First-principles data

r²SCAN+rVV10 shifted to the HSE06 gap run on Tl3Y2NpS6 (C2/m) finished: index of refraction at 589 nm for light polarized perpendicular to the ab-plane = 2.74, refractive index at 589 nm in a direction 30° from the b axis = 2.86, refractive index at 589 nm for light polarized at 30° to a = 2.87